Th2AsON [P3m1]; a calculation of effective masses (r2SCAN on HSE06's structure, without spin-orbit coupling); average hole effective mass 1.00 m0; electron effective mass for density of states calculations 0.85 m0; effective electron mass m_n* in the direction of lowest mass 0.91 m0; heaviest principal electron mass 0.92 m0; splitting between the lowest and next conduction bands at the conduction band minimum 1.68 eV; density of states effective mass of holes m_dh 2.26 m0
NaSrHg2Sn2 [P-6m2]; DFT-r2SCAN; net spin moment 0.00 μB/atom
B2 YbAg; DFT-PBEsol; mean linear thermal expansion coefficient at 300 K (full QHA, PBEsol) 20.3 ppm/°C; fraction of the positive thermal expansion canceled by negative-Grüneisen modes at 300 K (PBEsol) 1 %
ordered Mg0.5Cd0.5 [P4/mmm]; DFT-r2SCAN; E_f -0.09 eV atom⁻¹ [lab value: CdMg (Pmma): formation enthalpy = -16.7 kJ/mol (298 K)]
FeBe3 [P6_3/mmc]; DFT-r2SCAN; atomic volume 8.6 Å3/atom
NaZn2GaO4 [I-42m]; DFT-r2SCAN; electron effective mass for density of states calculations 0.28 m0; effective electron mass m_n* in the direction of lowest mass 0.27 m0; heaviest principal electron mass 0.29 m0; splitting between the lowest and next conduction bands at the conduction band minimum 4.34 eV; density of states effective mass of holes m_dh 1.52 m0; effective hole mass m_h* along the direction of smallest mass 0.97 m0
KTlSe [P4/nmm]; DFT-HSE06; atomic volume 34.7 Å3/atom
Li6Zn2O5 [C2/m]; DFT-HSE06; calculated electronic band gap 4.46 eV
Pd3HgTl2 [P6/mmm]; DFT-r2SCAN; electrical resistivity of a square nanowire 8 nm wide at 300 K (r2SCAN) 17.2 μΩ-cm
CaMg2Sn2 [I4/mmm]; DFT-r2SCAN; net spin moment 0.00 μB/atom
Sr3Ni7Si4 [P6_3/mmc]; r2SCAN+rVV10; net spin moment 0.00 μB/atom
KBiOCl2 [Cmcm]; G0W0 from r2SCAN (with r2SCAN's spin-orbit coupling added); calculated G0W0+SOC direct band gap 5.49 eV; calculated offset of the smallest direct gap above the band gap in G0W0 with SOC 0.02 eV
zincblende BeSe [F-43m], carriers: holes; a thermal average over PBEsol's bands (fitted to HSE06's, with spin-orbit coupling); m*_h,cond (HSE06 bands) 0.567 m0
KInBr2 [R-3m]; r2SCAN+rVV10 with independent particles and HSE06's gap, at 589 nm; double refraction at 589 nm (if that is longer than the direct-gap wavelength) 0.016; real part of the refractive index at 589 nm (provided the direct gap exceeds the photon energy) 2.03
BeS [P63mc]; rev-vdW-DF2; E_f -1.17 eV atom⁻¹ [lab value: BeS (F-43m): formation enthalpy = -56.1 kcal/mol, or -1.22 eV/atom (298 K)]
Zr3Mo3Si2P [P-62m]; DFT-PBE; lowest Drude plasma frequency in any crystal direction 2.09 eV; plasma frequency maximized over polarization directions 3.71 eV; RMS Fermi velocity v_F,rms 2.24 10⁵ m/s; ρ × λ 15.4 10⁻¹⁶ Ω m²; best-axis ρλ product 8.5 10⁻¹⁶ Ω m²; ρλ along the worst axis 25.9 10⁻¹⁶ Ω m²
Zr6FeAl2 [P-62m]; DFT-PBEsol; E_f -0.32 eV atom⁻¹
RbLuSn2O6 [C2/m]; DFT-r2SCAN; optical dielectric constant calculated with r2SCAN 3.34
BeP2O6 [Aea2]; r2SCAN+rVV10; density 2.04 g/cm3; decomposition energy (negative if stable) 33 meV/atom; crystal binding energy relative to isolated atoms 5.62 eV atom⁻¹
CrB-type NbB; DFT-PBEsol; Allen–Dynes logarithmic average frequency 35.4 meV; twice the first moment of the Eliashberg function α²F(ω) 446 meV²
LiTi2TcIn2 [P4/mmm]; DFT-r2SCAN; E_f -0.40 eV atom⁻¹
AlB2-type ZrB2; DFT-r2SCAN; net spin moment 0.00 μB/atom
SrTe2Br [Cmcm]; DFT-r2SCAN; net spin moment 0.00 μB/atom
CePtSn [F-43m]; DFT-HSE06; calculated electronic band gap 0.72 eV